First-principles data

tetragonal rutile SnO₂, Ge at the Sn position (Ge_Sn), optimal growth conditions for doping, Ge at -3.25 eV and Sn at -3.41 eV on a chemical-potential scale where the pure elements are 0
functional: r²SCAN with HSE06 band edges + a polaron self-interaction correction
remark: not checked against measurements
defect formation energy of the +1 charge state for E_F at the valence band edge: 0.18 eV

gaseous SnHI2, name: hydridodiiodotin
functional: CCSD(T)//ωB97X-D3(BJ)
remark: not checked against measurements; probably a little low, as the bonds to iodine come out too short
vertical electron affinity: 2.58 eV
anion VDE: 3.63 eV

the first transition state in the aqueous cleavage of the Si-N bond of Si(NH2)F2-N(SiH3)2 (a cluster model of silicon nitride) by F⁻, 3 further explicit waters, etchant at 1 mol/L, associative path; at this point: Si-F forms
functional: ωB97M-V/SMD//B3LYP-D4
Wiberg bond order (WBO) of the silicon–nitrogen bond to the leaving group: 0.79
charge of the central Si in Knizia's intrinsic atomic orbital scheme: 1.95 e
IAO-derived partial atomic charge on the N being displaced: -1.34 e

TaGe₂ (P6₂22), geometry optimized at the r²SCAN level
functional: HSE06 + Boltzmann transport with a constant mean free path
remark: the same calculation in r2SCAN missed its lab check
n_H(295 K) from the magnitude of the mean Hall coefficient: 1.57 ×10²² cm⁻³
295 K Hall mobility per nm of MFP: 2.29 cm2/V·s

H_i near the a-ZrO₂/a-Al₂O₃ interface, 5.8 Å deep in the amorphous ZrO₂ measured from interface #2, number of bonds: 1 to O for charge +1 e, 2 to Zr for charge -1 e
functional: HSE06
remark: one site in one model; the H stays a proton, with its electrons on the stack's own atoms; this method missed its lab check
Fermi-contact term A_iso for Zr-91, atom of highest spin density, q = 0: 16.6 MHz

polar orthorhombic (space group No. 29) Hf₀.₅Zr₀.₅O₂ co-substituted with Gd (3.12% of cation sites) and Sc (3.12% of cation sites) plus compensating O-site vacancies (1.56% of O sites), stress-free, one Hf₁₅Zr₁₅GdScO₆₃ SQS, monodomain, 1 = long axis, 3 = polarization direction with fluorite as the nonpolar reference
functional: r²SCAN+rVV10
remark: not checked against measurements
d33: -2.4 pm/V
d31: -1.4 pm/V
d32: -3.0 pm/V
d15: -1.9 pm/V
d24: 7.4 pm/V
effective piezoelectric coefficient d33,f of a clamped film along c: -3.83 pm/V

gaseous CH3I, name: iodomethane
functional: ωB97X-D3(BJ)
Hirshfeld atomic charge of C: -0.12 e
Hirshfeld charge per H atom: 0.06 e
Hirshfeld atomic charge of I: -0.04 e

pristine (001) facet of C54-type TiSi₂, O atom (bonded to C, and to Ti of the surface) of intact adsorbed CoCp(CO)2, adsorbate coverage of 0.64 per nm²
functional: r²SCAN on r²SCAN+rVV10 geometries
remark: the thin slab distorts; the surface is metastable, as it has a lower form; at best metastable, as a reacted form is lower; a bond of the surface opens
net Bader charge of the oxygen atom in the ground state: -1.19 e
q_Bader(O) with the core hole (hole charge included): -0.78 e
adsorbate Bader electron gain in the core-hole state (overstates charge transfer): 0.88